First-principles data

Li₃RhH₄ (Cmcm) / HSE06 + spin-orbit coupling / intrinsic carrier conc. (T = 600 K) 1.2e+16 cm^-3 / intrinsic carrier conc. (T = 900 K) 5.3e+17 cm^-3
rock salt yttrium bismuthide (Fm3̄m) / HSE06 + spin-orbit coupling / intrinsic carrier conc. (T = 300 K) 5.9e+20 cm^-3 / intrinsic carrier conc. (T = 600 K) 6.1e+20 cm^-3 / intrinsic carrier conc. (T = 900 K) 6.3e+20 cm^-3
CaSnS₂ (P2₁/m) / HSE06 + spin-orbit coupling / intrinsic carrier conc. (T = 600 K) 5.7e+15 cm^-3 / intrinsic carrier conc. (T = 900 K) 1.5e+17 cm^-3
CaAgP (P6̄2m) / HSE06 + spin-orbit coupling / intrinsic carrier conc. (T = 300 K) 3.2e+16 cm^-3 / intrinsic carrier conc. (T = 600 K) 5.7e+17 cm^-3 / intrinsic carrier conc. (T = 900 K) 2.1e+18 cm^-3
Sb3AsTe6 (P21/m) / r²SCAN + spin-orbit coupling (remark: The undoped crystal's own electrons and holes change the coefficient by 10 μV/K or more up to 10¹⁹ per cm³ at 300 K, up to 10²⁰ at 600 K and up to 10²⁰ at 900 K, and the second set's often at heavier doping and lower temperature too. Those values, of which some even have their sign reversed, hang on the gap, and on giving electrons and holes the same relaxation time. r2SCAN usually makes a gap too narrow. HSE06 gives these bands a gap of 0.28 eV) / intrinsic carrier conc. (T = 300 K) 1.4e+18 cm^-3 / intrinsic carrier conc. (T = 600 K) 1.6e+19 cm^-3 / intrinsic carrier conc. (T = 900 K) 5.3e+19 cm^-3
ScTaIr₂Sb₂ (Pmn2₁) / HSE06 + spin-orbit coupling / intrinsic carrier conc. (T = 600 K) 9.9e+14 cm^-3 / intrinsic carrier conc. (T = 900 K) 7.7e+16 cm^-3
hexaindium heptasulfide (P2₁/m) / r²SCAN + spin-orbit coupling (remark: The undoped crystal's own electrons and holes change the coefficient by 10 μV/K or more up to 10¹⁸ per cm³ at 600 K and up to 10¹⁹ at 900 K, and the second set's often at heavier doping and lower temperature too. Those values, of which some even have their sign reversed, hang on the gap, and on giving electrons and holes the same relaxation time. r2SCAN usually makes a gap too narrow. HSE06 gives these bands a gap of 0.81 eV) / intrinsic carrier conc. (T = 300 K) 1.2e+15 cm^-3 / intrinsic carrier conc. (T = 600 K) 3.5e+17 cm^-3 / intrinsic carrier conc. (T = 900 K) 3.5e+18 cm^-3
CaSn₅Te₆ (C2/m) / r²SCAN + spin-orbit coupling (remark: The undoped crystal's own electrons and holes change the coefficient by 10 μV/K or more up to 10¹⁸ per cm³ at 600 K and up to 10¹⁹ at 900 K, and the second set's often at heavier doping and lower temperature too. Those values hang on the gap, and on giving electrons and holes the same relaxation time. r2SCAN usually makes a gap too narrow. HSE06 gives these bands a gap of 0.51 eV) / intrinsic carrier conc. (T = 300 K) 1.3e+15 cm^-3 / intrinsic carrier conc. (T = 600 K) 2.9e+17 cm^-3 / intrinsic carrier conc. (T = 900 K) 3.6e+18 cm^-3
potassium tetrabromoplatinate(II) (P4/mmm) / r²SCAN + spin-orbit coupling (remark: The undoped crystal's own electrons and holes change the coefficient by 10 μV/K or more up to 10¹⁸ per cm³ at 900 K, and the second set's often at heavier doping and lower temperature too. Those values hang on the gap, and on giving electrons and holes the same relaxation time. r2SCAN usually makes a gap too narrow. HSE06 gives these bands a gap of 2.53 eV) / intrinsic carrier conc. (T = 900 K) 4.6e+16 cm^-3
3R-ZrCl2 (R3m) / r²SCAN + spin-orbit coupling (remark: The undoped crystal's own electrons and holes change the coefficient by 10 μV/K or more up to 10¹⁸ per cm³ at 900 K, and the second set's often at heavier doping and lower temperature too. Those values hang on the gap, and on giving electrons and holes the same relaxation time. r2SCAN usually makes a gap too narrow. HSE06 gives these bands a gap of 1.36 eV) / intrinsic carrier conc. (T = 600 K) 1.8e+16 cm^-3 / intrinsic carrier conc. (T = 900 K) 8.6e+17 cm^-3
platinum diselenide (R3̄m) / HSE06 + spin-orbit coupling / intrinsic carrier conc. (T = 300 K) 5e+15 cm^-3 / intrinsic carrier conc. (T = 600 K) 1.3e+18 cm^-3 / intrinsic carrier conc. (T = 900 K) 1.1e+19 cm^-3
Ca3Si2P4 (P21/c) / HSE06 + spin-orbit coupling / intrinsic carrier conc. (T = 900 K) 7.9e+15 cm^-3